Calculated properties

Compound	Space group	Case	Functional	Remark	Result
RuSi	Pm-3m	Cr migration by the vacancy mechanism, on Si's site, paired with a vacancy of Si	RPBE on r2SCAN geometries	not checked against measurements	solute-vacancy binding energy (positive if they attract) 0.06 eV
transition state in the aqueous oxidation of the Si-Si bond of Si(SiH3)(OH)2-SiH3 (a cluster model of silicon) by H2O2	-	no further explicit waters, etchant at 1 mol/L, one-step oxidation; at this point: 2 Si-O bonds form, Si-Si breaks, O-O breaks and H transfer	ωB97M-V/SMD//B3LYP-D4	probably too high, as this functional overestimates saddles with a long O-O bond	Si-Si Wiberg bond order (bond to the leaving group) 0.65; intrinsic atomic orbital charge on the central Si 1.22 e; intrinsic atomic orbital charge on the leaving Si 0.34 e; Si-O Wiberg bond order (forming bond) 0.35
hydroxylated monoclinic HfO2(001), with 7.6 bridging OH per nm², then modified (OH replaced by Br: 3.8 per nm²)	-	recoil ejection of HfBr from the surface, outward-normal kick to the whole HfBr group incl. shared ligands, 5 Hf-O and 1 Br-Hf bonds to the surface, Hf 2.60 Å below the highest atom, 1.06 nm² cell, 0 K	HSE06 on r2SCAN geometries	not checked against measurements	frozen-atom removal energy (to take neutral HfBr far away with every atom frozen) 21.11 eV
abstraction reaction Ga(C2H5)3 + F → Ga(C2H4)(C2H5)2 + HF in the gas phase	-	-	r2SCAN-D4//ωB97X-D3(BJ)	-	reaction enthalpy at 298 K -201.3 kJ/mol